Computed values

According to rev-vdW-DF2//r2SCAN+rVV10, the reaction HBr(g) → Br(surface) + 1/2 H2(g) on initially bare W(110), after adsorbing 3.5 Br per nm² (0.85 nm² cell) (remark: r2SCAN+rVV10 missed its lab check) has an avg. reaction energy, zero to current coverage of -2.20 eV. At the rev-vdW-DF2//r2SCAN+rVV10 level, the reaction Br(g) → Br(surface) on initially bare Rh(111), after adsorbing 8.0 Br per nm² (0.75 nm² cell) (remark: r2SCAN+rVV10 missed its lab check; r2SCAN+rVV10's magnetism here may be an artefact) shows an avg. reaction energy, zero to current coverage of -2.86 eV. At the RPBE//r2SCAN+rVV10 level, the reaction S(g) → S(surface) on initially bare CoSi2(111), ending in a Si-Co-Si trilayer, after adsorbing 12.8 S per nm² (1.10 nm² cell) (remark: not checked against measurements; a rebuilt layer, which a real surface needn't reach) shows an avg. reaction energy, zero to current coverage of -3.62 eV. According to HSE06//r2SCAN+rVV10, the reaction O(surface) + 1/2 S2(g) → S(surface) + 1/2 O2(g) on initially bare α-Al2O3(0001), after replacing 7.3 O per nm² by S (surface unit cell of 1.37 nm²) (remark: not checked against measurements; a rebuilt layer, which a real surface needn't reach) has an avg. reaction energy, zero to current coverage of 2.23 eV. According to r2SCAN+rVV10, the reaction 1/2 N2(g) → N(surface) on N-adsorbed Mo(211) (θ = 8.3 N/nm², initially adsorbate-free surface) (surface unit cell of 0.97 nm²) (remark: this method missed its lab check; a rebuilt layer, which a real surface needn't reach; r2SCAN+rVV10's magnetism here may be an artefact) has an avg. reaction energy, zero to current coverage of -1.70 eV and a mean energy of reaction for raising the coverage from 6.2 per nm² to this value of -1.73 eV. According to RPBE//r2SCAN+rVV10, the reaction OH(surface) + HBr(g) → Br(surface) + H2O(g) on hydroxylated monoclinic HfO2(001), with 7.6 bridging OH per nm², after replacing 1.9 OH per nm² by Br (1.05 nm² cell) (remark: not checked against measurements) has an avg. reaction energy, zero to current coverage of -0.19 eV and a mean energy of reaction for raising the coverage from 0.9 per nm² to this value of -0.14 eV. According to rev-vdW-DF2//r2SCAN+rVV10, the reaction 1/2 I2(g) → I(surface) on I-adsorbed Nb(110) (θ = 1.1 I/nm², initially adsorbate-free surface) (surface unit cell of 0.92 nm²) (remark: r2SCAN+rVV10 missed its lab check) has an avg. reaction energy, zero to current coverage of -2.93 eV. At the r2SCAN+rVV10 level, the reaction O(g) → O(surface) on initially bare Ir(100), after adsorbing 3.4 O per nm² (1.18 nm² cell) (remark: this method missed its lab check) shows an avg. reaction energy, zero to current coverage of -5.03 eV. At the r2SCAN+rVV10 level, the reaction Cl(g) → Cl(surface) on Cl-adsorbed Ta(110) (θ = 13.0 Cl/nm², initially adsorbate-free surface) (surface unit cell of 0.92 nm²) (remark: this method missed its lab check) shows an avg. reaction energy, zero to current coverage of -4.24 eV. At the r2SCAN+rVV10 level, the reaction N(surface) + 3/2 F2(g) → 3 F(surface) + 1/2 N2(g) on NbN(100), bare before modification, with each of 2.6 N per nm² replaced by 3 F (surface unit cell of 0.78 nm²) (remark: not checked against measurements) shows an avg. reaction energy, zero to current coverage of -11.24 eV. At the r2SCAN+rVV10 level, the reaction HCl(g) → HCl(surface, split or whole) on initially bare diamond(100), with symmetric dimers (2×1), after adsorbing 1.0 HCl per nm² (surface unit cell of 1.01 nm²) (remark: this method missed its lab check on metals; r2SCAN+rVV10's magnetism here may be an artefact) shows an avg. reaction energy, zero to current coverage of -3.42 eV. At the rev-vdW-DF2//r2SCAN+rVV10 level, the reaction 1/2 H2(g) → H(surface) on rearranged bare β-Si3N4(0001) after hydrogen adsorption to a coverage of 18.7 nm⁻² (surface unit cell of 1.50 nm²) (remark: not checked against measurements; a rebuilt layer, which a real surface needn't reach; its edge-sharing tetrahedra may be unusually reactive) shows an avg. reaction energy, zero to current coverage of -0.67 eV and a mean energy of reaction for raising the coverage from 12.0 per nm² to this value of 0.24 eV. At the HSE06//r2SCAN+rVV10 level, the reaction 1/2 N2(g) → N(surface) on Si(100) slab with N surface coverage of 3.4 atoms per square nanometre, built from the bare p(2×2) surface with buckled dimers (surface unit cell of 1.18 nm²) (remark: r2SCAN+rVV10 missed its lab check on metals; a rebuilt layer, which a real surface needn't reach) shows an avg. reaction energy, zero to current coverage of -1.21 eV and a mean energy of reaction for raising the coverage from 1.7 per nm² to this value of -1.37 eV. At the HSE06//r2SCAN+rVV10 level, the reaction 2 N(surface) + 3/2 O2(g) → 3 O(surface) + N2(g) on initially bare GaN(10-10), after replacing 2 N by 3 O at 4.1 places per nm² (surface unit cell of 0.99 nm²) (remark: not checked against measurements) shows an avg. reaction energy, zero to current coverage of -8.32 eV. At the r2SCAN+rVV10 level, the reaction OH(surface) + 1/2 F2(g) → F(surface) + 1/2 O2(g) + 1/2 H2(g) on Ge(100)-(2×1), with one OH and one H on each dimer, and every OH on the same side of the row, after replacing 3.1 OH per nm² by F (1.28 nm² cell) (remark: this method missed its lab check on metals) shows an avg. reaction energy, zero to current coverage of -0.62 eV. According to HSE06//r2SCAN+rVV10, the reaction H2O(g) → O(surface) + H2(g) on GaAs(110) surface carrying 0.7 adsorbed oxygen atoms per nm², with no adsorbates beforehand (surface unit cell of 1.35 nm²) (remark: r2SCAN+rVV10 missed its lab check on metals; a rebuilt layer, which a real surface needn't reach) has an avg. reaction energy, zero to current coverage of 1.12 eV.